A nearest-neighbor N_O–Nb_Hf pair in m-HfO2 was studied in PBE0 (remark: N_O–Nb_Hf(+6) may not be converged), where its transition level (+6/+5) above Ev equals 0.83 eV.
Within r2SCAN, the (010) face of orthorhombic Zr2Ga3 [Fdd2, orthorhombic] (Ga-terminated, with Zr beneath) is found to have a WF of 4.3 eV.
The (130) face of orthorhombic Nb5Bi [Cmmm, orthorhombic] (terminated by a half layer of Nb, with Nb and Nb2Bi beneath) was studied in r2SCAN, where its WF equals 3.6 eV.
Within HSE06, the (100) surface of Ba3GeO [Pnma] (ending in 2 Ba over Ge, from the bulk band edges) is found to have an ionization energy of 1.6 eV.
The (112) face of orthorhombic BaSnS3 [Pnma, orthorhombic] (terminated by 2 S, with 2 S and Sn beneath, from the bulk band edges) was studied in HSE06, where its ionization energy equals 5.9 eV.
Within r²SCAN+rVV10, orthorhombic SnSO4 [Pnma, orthorhombic] is found to have an ionization potential of the 2D sheet of 8.35 eV, a single-layer electron affinity of 3.48 eV, a vertical distance between the top and bottom atoms of a layer of 5.02 Å, a d_interlayer (bulk) of 4.38 Å and a shortest interlayer contact distance d_min of 2.88 Å.
Within r2SCAN, the (101) surface of scheelite-type HfSiO4 [I41/a] (ending in HfO over O) is found to have a surface formation energy of 1.8 J/m^2.
The point defect V_F in orthorhombic Mg2(SeO3)F2 [Pnma, orthorhombic] was studied in r²SCAN with HSE06 band edges (remark: further charges may be stable), where its unpaired-spin count for q = +1 equals 0.00, its unpaired-spin count for q = 0 equals 1 and its unpaired-spin count for q = -1 equals 0.00.